First-principles data

When Ga6P2AsSb3 (#156) (under uniaxial strain of +1.2% in the [0001] direction) is calculated with PET-MAD-S 1.6 (machine-learned potential), the E_strain is 1.181 meV per atom and the longitudinal stress in uniaxial tension (+) or compression (−) is 1.312 GPa.
When Ca3SnF2 (#63) ((001) in-plane biaxial strain of +1.6%, no out-of-plane cell relaxation) is calculated with WC, the E_strain is 3.340 meV per atom and the average in-plane stress (tensile positive) is 1.440 GPa.
We ran PET-OMat-S (machine-learned potential) on BiSeO (#139) (+2% strain along [001], no Poisson relaxation) and found that its E_strain is 2.739 meV per atom and its longitudinal stress in uniaxial tension (+) or compression (−) is 2.033 GPa.
We ran MEAM (force field) on fluorite-type PtAl2 (+3.38% [001]/[110] shear strain) and found that its E_strain is 6.073 meV per atom and its shearing stress is 3.259 GPa.
We ran MACE-MPA-0+D3(BJ) (machine-learned potential) on Sn3SSe5 (R3) (+1.2% shear strain between [1-100] and [11-20]) and found that its E_strain is 0.365 meV per atom and its shearing stress is 0.390 GPa.
When Hf2ZnN (R-3m) (+2.4% biaxial strain in the (0001) plane) is calculated with PET-OMat-S (machine-learned potential), the E_strain is 15.38 meV per atom and the average in-plane stress (tensile positive) is 6.375 GPa.
We ran BLYP on In2GaAl2P5 (I-4m2) (+2.25% shear strain between [110] and [001]) and found that its E_strain is 1.924 meV per atom and its shearing stress is 1.138 GPa.
We ran DFT (PBEsol) on GePb2Si2C4Sn (P1) (+1% uniaxial strain along [001], other dimensions held) and found that its E_strain is 1.195 meV per atom and its longitudinal stress in uniaxial tension (+) or compression (−) is 2.369 GPa.
We ran DFT (PBEsol) on TiSi2C3 (#186) (under uniaxial strain of +3% in the [0001] direction) and found that its E_strain is 11.76 meV per atom and its longitudinal stress in uniaxial tension (+) or compression (−) is 11.25 GPa.
We ran PET-OMat-S (machine-learned potential) on wolframite-type ScTaO4 (-3% strain along [010], no Poisson relaxation) and found that its E_strain is 8.785 meV per atom and its longitudinal stress in uniaxial tension (+) or compression (−) is -7.992 GPa.
We ran DFT (r2SCAN) on L12 Pd3Sn ((110) in-plane biaxial strain of +2%) and found that its E_strain is 9.976 meV per atom and its average in-plane stress (tensile positive) is 4.873 GPa.
We ran PET-MAD-S 1.6 (machine-learned potential) on AlBAs2 (#115) ((001) in-plane biaxial strain of -0.75%) and found that its E_strain is 1.136 meV per atom and its average in-plane stress (tensile positive) is -1.362 GPa.